Simulation summary

Within DFT-r2SCAN, N in an interstitial site at the commensurate Al3Sc(111)/TaN(0001) interface, TaN in the WC-type structure with Ta termination (minimum-energy interstitial site, 1 solute atom/0.87 nm², supercell matching 1:4 surface cells, rotation θ = 0°, ε(TaN) = -1.6%, -1.6%) (remark: not checked against measurements; an idealized interface, with no sites tried inside the TaN) is found to have a segregation energy referenced to an interstitial site in bulk Al3Sc (negative values favor segregation) of -0.40 eV.

interstitial C at the coincidence interface of Al3Sc(111) with O-terminated α-quartz SiO2(0001) (most stable interstitial site, one solute atom per 0.87 nm², matched at 3:4 surface cells, rotated by 30°, SiO2 strained by 1.7% and 1.7%) was studied in DFT-r2SCAN (remark: not checked against measurements; an idealized interface, with no sites tried inside the SiO2; the partner has distorted; a lower structure may exist), where its segregation energy referenced to an interstitial site in bulk Al3Sc (negative values favor segregation) equals -1.27 eV.